First-principles data

InBiSe [R-3m]; r²SCAN+rVV10; volume 32.2 Å3/atom
CoRhB2O6 [R-3]; r2SCAN meta-GGA; net magnetization 0.00 Bohr magnetons per atom